First-principles data

Crystal; Space group; System; Theory; Surface energy [J/m²]
ScHfZnIn; P4mm; (110) surface, 4.5 Å film; MACE-MPA-0 (machine-learned potential); 1.20